Simulation summary

compound & symmetry & system & theory & remark & formation energy E$_f$ [eV] \\
\hline
YScAlN3 & P3m1 & neutral Y vacancy (site 2 of 2), 48-atom cell, from the pure elements & DFT (r2SCAN) & - & 8.44 \\
ordered CdSe$_{0.75}$Te$_{0.25}$ & P3m1 & neutral Cd-on-Te antisite ($\mathrm{Cd_{Te}}$) (site 1 of 2), relative to the pure elements, supercell of 48 atoms & DFT (r2SCAN) & doubtful & 3.14 \\